Simulation summary

| compound | system | theory | remark | transition level above valence band of 4H-SiC (+1/0) [eV] | transition level above valence band of 4H-SiC (0/-1) [eV] |
|---|---|---|---|---|---|
| near-interfacial C-site P in the SiO2/4H-SiC(11-20) system | depth 2.1 Å in 4H-SiC, interface 1 | HSE06 hybrid DFT | one site in one model; this method missed its lab check | 1.38 | 2.31 |